HgNi (space group Pm$\bar{3}$m) by DFT (PBE) (remark: without LO-TO splitting) → top zone-centre optical mode 169 cm^-1
ordered InSe$_{0.75}$S$_{0.25}$ (space group P3m1) by B3LYP → computed minimum direct energy gap 1.478 eV